{"compound": "α-cristobalite SiO2(101) with 4.9 single silanols per nm²", "system": "band of the O-H stretch of hydrogen-bonded OH bonded to Hf and Si (one mode per cell) at the reacting site after the step Hf-O-H* + InMe3 → Hf-O-InMe2* + CH4 (earlier: HfCl4 binds at O-H and loses Cl as HCl, then H2O replaces the grafted group's Cl with OH, releasing HCl (three times)), 1.6 nm² cell", "method": "r²SCAN+rVV10", "remark": "such values missed their lab check in r2SCAN+rVV10; the product may have lower forms; rough for a hydrogen-bonded group", "Morse-corrected vibrational frequency [cm⁻¹]": 3418}
{"compound": "AlN(10-10) surface with each top-layer Al capped by one OH and each top-layer N by one H", "system": "band of the N-H stretch of weakly hydrogen-bonded NH bonded to three Al (one mode per cell) at the reacting site before the step O-H* + HfCl4 → O-HfCl3* + HCl, computational cell 0.9 nm² in area", "method": "r²SCAN+rVV10", "remark": "rough for a hydrogen-bonded group", "Morse-corrected vibrational frequency [cm⁻¹]": 3171}
{"compound": "sphalerite-type ZnS(110) with a 2:1 mix of molecular and dissociated (SH + H) H2S, totaling one molecule per surface Zn", "system": "band of the symmetric S-H stretch of hydrogen-bonded SH2 bonded to Zn (one mode per cell) at the reacting site after the step S-H* + MoO2Cl2 → S-MoO2Cl* + HCl, computational cell 1.2 nm² in area", "method": "r²SCAN+rVV10", "remark": "the product may have lower forms; rough for a hydrogen-bonded group", "Morse-corrected vibrational frequency [cm⁻¹]": 2221}
{"compound": "Si3N4 (amorphous, surface NH2: 4.3 nm⁻², surface NH: 4.3 nm⁻²)", "system": "band of the symmetric N-H stretch of hydrogen-bonded NH2 bonded to Si (one mode per cell) at the reacting site after the step N-H* + SiMe3(NMe2) → N-SiMe3* + HNMe2, computational cell 1.2 nm² in area", "method": "r²SCAN+rVV10", "remark": "such values missed their lab check in r2SCAN+rVV10; one small patch, and a learned potential made the glass; the product may have lower forms; rough for a hydrogen-bonded group", "Morse-corrected vibrational frequency [cm⁻¹]": 3276}
{"compound": "dimerized Ge(100)-(2×1) slab with one Ge–SH and one Ge–H bond per dimer (all Ge–SH on the same side of the row)", "system": "band of the S-H stretch of SH bonded to Ge (mixed with the S-H stretch of weakly hydrogen-bonded SH bonded to Ge; 2 modes per cell) at the reacting site before the step S-H* + Hf(NMe2)4 → S-Hf(NMe2)3* + HNMe2, computational cell 1.3 nm² in area", "method": "r²SCAN+rVV10", "remark": "rough for a hydrogen-bonded group", "Morse-corrected vibrational frequency [cm⁻¹]": 2516}
{"compound": "a-HfO2 with 6.7 surface OH sites per nm²", "system": "band of the O-H stretch of hydrogen-bonded OH bonded to two Hf (the lower in wavenumber of 2 such; one mode per cell) at the reacting site after the step O-H* + MoO2Cl2 → O-MoO2Cl* + HCl, computational cell 1.2 nm² in area", "method": "r²SCAN+rVV10", "remark": "such values missed their lab check in r2SCAN+rVV10; one small patch, and a learned potential made the glass; the product may have lower forms; rough for a hydrogen-bonded group", "Morse-corrected vibrational frequency [cm⁻¹]": 3364}
{"compound": "hydroxyl-covered (0001) facet of hexagonal-phase La2O3 (10.0 OH/nm²)", "system": "band of the O-H stretch of weakly hydrogen-bonded OH bonded to three La (the lower in wavenumber of 2 such; one mode per cell) at the reacting site before the step O-H* + MoO2Cl2 → O-MoO2Cl* + HCl, computational cell 1.2 nm² in area", "method": "r²SCAN+rVV10", "remark": "such values missed their lab check in r2SCAN+rVV10; one of several forms of this termination; rough for a hydrogen-bonded group", "Morse-corrected vibrational frequency [cm⁻¹]": 3526}